Calculated properties

(11-20)-oriented CaAgF3 surface (R3c), 5.9 Å film by HSE06 hybrid DFT → calculated band gap 4.4 eV
(001)-oriented V2TaNbO8 surface (Immm), 10.0 Å film by HSE06 hybrid DFT (remark: doubtful) → calculated band gap 0.5 eV
FeSi-type PdAl, palladium-site gold, 1 in 16 by HISS → density of states within about 0.4 eV of the Fermi level 0.170 states/eV per atom
MoPd9Ag2 (P4/mmm), neutral oxygen interstitial defect, 24-atom cell, from the pure elements by HSE06 hybrid DFT (remark: doubtful: it includes the strain energy of another functional's geometry) → formation energy 0.4 eV
(11-20)-oriented LaFe2Si surface (R-3m), 4.0 Å film by r2SCAN meta-GGA → surface energy 1.5 J/m2
P2Te3 (C2/m) by vdW-DF3-opt1 → density of states within about 0.4 eV of the Fermi level 0.242 states/eV per atom
La8P4S3 (C2/m), neutral lanthanum vacancy (next to 3 P and 3 S), 30-atom cell, from the pure elements by PET-MAD-S 1.6 (machine-learned potential) → formation energy 4.0 eV
LaZrSi (P4/nmm) by PET-MAD-S 1.6 (machine-learned potential) → bulk modulus 59 GPa
(110)-oriented LaY2In3 surface (P4/mmm), 10.6 Å film by DFT (PBEsol) → work function 3.3 eV
Pt5SnSb (P4/mmm), Si substituting for Sb, 1 in 4 by r2SCAN-L → density of states within about 0.4 eV of the Fermi level 0.336 states/eV per atom
LiAlSe2 (Pna21), (010) surface, 4.1 Å film by r2SCAN meta-GGA → ionization energy 6.3 eV
WMoS3Te (Cm) by HSE06@PBE → calculated smallest direct gap 1.680 eV
Sc4RhAu2Ag (R-3m) by r2SCAN meta-GGA → volume 19 Å³/atom
Mo6MnTe6 (C2/m), neutral native molybdenum interstitial, 26-atom cell by r2SCAN meta-GGA (remark: not the ground state; doubtful) → density of states within about 0.4 eV of the Fermi level 0.322 states/eV per atom, spin polarisation near the Fermi level 19.17 %, net spin moment of the cell 5.875 μB, largest spin moment on one atom 4.107 μB
NbCo2 (Fd-3m), niobium-site chromium, 1 in 8 by HSEsol → density of states within about 0.4 eV of the Fermi level 0.521 states/eV per atom, spin polarisation near the Fermi level -0.13 %, largest spin moment on one atom 3.554 μB
YMn2Si2 (I4/mmm), manganese-site molybdenum, 1 in 10 by SCAN+rVV10 → density of states within about 0.4 eV of the Fermi level 0.496 states/eV per atom, spin polarisation near the Fermi level -17.23 %, net spin moment of the cell 18.86 μB, largest spin moment on one atom 2.548 μB
W3ReS4Se4 (Pmm2), neutral sulfur on the selenium site (site 2 of 2), 24-atom cell by rVV10 → density of states within about 0.4 eV of the Fermi level 0.251 states/eV per atom, spin polarisation near the Fermi level 5.06 %, net spin moment of the cell 0.569 μB, largest spin moment on one atom 0.199 μB
(010)-oriented RbSr2TaO5 surface (Immm), 9.4 Å film by HSE06 hybrid DFT → mean distance to the nearest neighbour 2.177 Å, distance between the film's outermost nuclei 8.602 Å, shortest distance between two atoms 1.906 Å
Mn2Fe2Co3Ni9 (Pmm2), Pd substituting for Ni (site 9 of 9), 11.1% Pd by r2SCAN meta-GGA → density of states within about 0.4 eV of the Fermi level 0.540 states/eV per atom, spin polarisation near the Fermi level -45.26 %, net spin moment of the cell 24.18 μB, largest spin moment on one atom 3.659 μB
MoP2 (Cmc2_1) by SG4 → density of states within about 0.4 eV of the Fermi level 0.182 states/eV per atom
(110)-oriented Y3Rh2In surface (P4/mmm), 9.5 Å film by rev-vdW-DF2 (remark: doubtful) → density of states within about 0.2 eV of the Fermi level 0.782 states/eV per atom
In2Ga2Se3Te (Pm) by r2SCAN+D3(BJ) → lattice constant a 6.838 Å, lattice constant b 3.967 Å, lattice constant c 16.81 Å, density 5.344 g/cm³, mean distance to the nearest neighbour 2.580 Å, β of the conventional cell 90.88 °
(110)-oriented Mg4RhNi surface (P4/mmm), 8.8 Å film by r2SCAN meta-GGA → work function 4.0 eV
(11-20)-oriented Bi2SbTe surface (R-3m), 11.5 Å film by DFT (PBEsol) (remark: doubtful) → density of states within about 0.2 eV of the Fermi level 0.247 states/eV per atom